Simulation summary

crystal	case	functional	remark	initial-state O 1s binding-energy shift (relative to its element's mean in the defect-free film) [eV]	initial-state O 1s binding-energy shift (relative to the same atom without the defect) [eV]
glassy InGaZnO4	O atom (bonded to 1 In, 1 Ga and 2 Zn; 2.98 Å from the defect) at an O vacancy holding one H (charge -1; as H on metal; the missing O was bonded to 1 In, 2 Ga and 1 Zn; nearest metals Zn at 1.8 Å, Ga at 2.2 Å, Ga at 2.4 Å, In at 2.5 Å and Ga at 2.9 Å)	r2SCAN meta-GGA	not checked against measurements; a learned potential made the glass; it may ionize in a larger cell; metals trap two of the electrons, and in HSE06 such forms are almost never as stable as charge +1; includes a lasting rearrangement of the glass; without the cell's charged background, about 0.2 eV higher per unit of positive charge; with the core hole its sign may differ	0.61	0.03